First-principles data

| crystal | symmetry | case | theory | remark | result |
|---|---|---|---|---|---|
| HfO₂ | No. 29 | Si-vacancy pair (Si_Hf–V_Hf), charge state -4, C1 symmetry | HSE06 at r²SCAN's lattice | - | length of the shortest Si–O bond at the defect center 1.580 angstrom |
| m-ZrO₂(1̄11) fluorinated to 18.0 F per nm² | - | ligand transfer F* + AlCl(CH3)2 → Cl* + AlF(CH3)2, which hands Cl to a top Zr atom (originally bonded to 5 F and 3 O; already with 1 Cl in place of as many F), periodic surface cell, 1.33 nm² in area | ωB97M-V//r²SCAN+rVV10 | r2SCAN+rVV10 missed its lab check on barriers; a lower path may exist; a more strongly bound state lies off this path; the ligand ends on another atom; the starting surface has a lower form; the surface is metastable, as it has a lower form | effective activation energy Ea,eff (largest uphill climb from any state to a later one, desorption included) 1.59 eV |
| rutile GeO2 | P42/mnm | Mo on Ge's site, charge +1, spin 1/2, about D2h symmetry, nucleus: Mo with 6 O at 1.92 to 1.94 Å, part of the defect and with the most spin | DD-PBE0 on HSE06 geometries | - | local spin population from Voronoi analysis 0.821 electrons |
| β-Si₃N₄(101̄0) with surface densities of 4.5 NH₂/nm² and 4.5 NH/nm² | - | etch step (*N)2SiF2 + HF(g) + NH3(g) → (*N)SiF3 + *NH + NH3(g) (HF breaking the Si-N back bond, with NH3 as the proton's relay; once the site has reacted with 1 HF), periodic surface cell, 1.32 nm² in area | rev-vdW-DF2//r²SCAN+rVV10 | not checked against measurements; a proton is already shared or passed in the adsorbed state | joint adsorption energy of both molecules prior to reaction, with negative values for bound states -1.54 eV |
| transition state of the gas-phase ligand metathesis of Ti(CH₃)Cl₃ with Al(C₂H₅)₃ yielding Ti(C₂H₅)Cl₃ and Al(C₂H₅)₂(CH₃) | - | S = 0 pathway, step 1 of 2 | ωB97X-D3(BJ) | - | r(Ti–C) of the scissile bond 2.06 angstrom; Mayer bond order of the Ti–C bond broken in the reaction 1.12; r(Al–C) of the scissile bond 1.97 angstrom; Mayer bond order of the Al–C bond broken in the reaction 0.98; d(Ti–C) for the bond formed by the reaction 3.09 angstrom; Ti-C Mayer bond order (bond formed by the reaction) 0.12 |
| bare (101̄0)-oriented AlN surface | - | ordered monolayer of the thiol C12H23F3S (R-SH → RS* + H*, R = 12,12,12-trifluorododecyl, H* on a surface anion), grafting density 4.32 molecules/nm², 2 per simulation cell | rev-vdW-DF2 | this kind of calculation missed its lab check; such tilts were far too large | mean θ_tilt (tail axis to surface normal) 41 degrees |
| GaN(10-10), with one OH on each top Ga and one H on each top N, after adsorbing 1.0 HF per nm² | - | 0.99 nm² cell | r²SCAN+rVV10 | a rebuilt layer, which a real surface needn't reach | ⟨q_Bader⟩ before modification, lifted surface N bonded to 1 added H -1.51 e; average Bader atomic charge after the modification, for lifted surface N bonded to 1 of the added H -1.12 e |
| Rh | No. 225 | substitutional Mn impurity (Mn_Rh), supercell with 108 lattice sites | r2SCAN | this functional magnetizes the host in some of these cells, perhaps spuriously | local magnetic moment on Mn 3.72 μB |